Computed values

the aqueous cleavage of the B-O bond of BF2-OSi(OH)3 (a cluster model of borosilicate glass) by H2F3⁻, 3 further explicit waters, etchant at 1 mol/L, associative path by B3LYP-D4/C-PCM (remark: this method missed its lab check) => ΔG at 25 °C from the lower to the upper of the two points defining the ωB97M-V barrier 81.2 kJ/mol
cleavage of the Si-H bond of SiH2(CH3)-H (a cluster model of hydrogen-rich SiC or SiCO) by HF2⁻ in aqueous solution, associative pathway, 3 additional explicit waters, etchant concentration 1 mol/L by B3LYP-D4/C-PCM (remark: this method missed its lab check) => ΔG at 25 °C from the lower to the upper of the two points defining the ωB97M-V barrier 90.8 kJ/mol
aqueous cleavage of the Si-C bond of Si(OH)3-C2H5 (a cluster model of a low-k film, as made or after a plasma) by acid hydrolysis with H3O⁺, reactants plus 3 explicit H2O, etchant conc. 1 M, dissociative mechanism by B3LYP-D4/C-PCM (remark: this method missed its lab check; probably too high, as the hydronium must stay beside the bond) => ΔG at 25 °C from the lower to the upper of the two points defining the ωB97M-V barrier 167.7 kJ/mol
Si–N bond scission in aqueous Si(OH)3-N(CH3)SiH3, a molecular model of SiCN, by H2O with the aid of H3PO4, associative pathway, 3 additional explicit waters, etchant concentration 1 mol/L by B3LYP-D4/C-PCM (remark: this method missed its lab check; another of the molecules may react from a side branch more easily; ωB97M-V's Si-N barriers are far below those from measured etch rates) => ΔG at 25 °C from the lower to the upper of the two points defining the ωB97M-V barrier 28.0 kJ/mol
the aqueous cleavage of the Sc-N bond of ScCl2(H2O)-NHSc(OH)2(H2O) (a cluster model of ScN) by H3PO4, 3 further explicit waters, etchant at 1 mol/L, a path on which the metal first binds the new group by B3LYP-D4/C-PCM (remark: this method missed its lab check; rough, as its top isn't a saddle; the metal has fewer neighbors than in many solids, so may react far more easily than its film; the metal may hold too few waters; ωB97M-V's barriers on metals are below measured ones; forms with a further bridge, which can be much lower, were left out) => ΔG at 25 °C from the lower to the upper of the two points defining the ωB97M-V barrier 68.3 kJ/mol
oxidative attack of aqueous ClO⁻ on the Si–Ge bond of the Si(OH)3–GeH3 cluster model of SiGe, extra explicit H2O: 3, etchant: 1 mol/L, mechanism: one-step oxidation by B3LYP-D4/C-PCM (remark: this method missed its lab check; only the oxidant's O transfer was searched, and its Cl transfer may be much faster; ωB97M-V's barriers for Ge and SiGe are far above those from measured etch rates) => ΔG at 25 °C from the lower to the upper of the two points defining the ωB97M-V barrier 46.7 kJ/mol
the aqueous cleavage of the Si-N bond of Si(NH2)3-NHSi(OH)3 (a cluster model of silicon nitride) by HF with H3O⁺, 3 further explicit waters, etchant at 1 mol/L, its parts already together, associative path by B3LYP-D4/C-PCM (remark: this method missed its lab check; probably overstates the barrier, as another protonated group would leave first; ωB97M-V's Si-N barriers are far below those from measured etch rates) => ΔG at 25 °C from the lower to the upper of the two points defining the ωB97M-V barrier 47.2 kJ/mol
aqueous cleavage of the Si-O bond of Si(CH3)2-O in the ring Si(CH3)2O(SiH2O)3 (a cluster model of a low-k organosilicate) by F⁻, associative pathway, 3 additional explicit waters, etchant concentration 1 mol/L by B3LYP-D4/C-PCM (remark: this method missed its lab check) => ΔG at 25 °C from the lower to the upper of the two points defining the ωB97M-V barrier 94.0 kJ/mol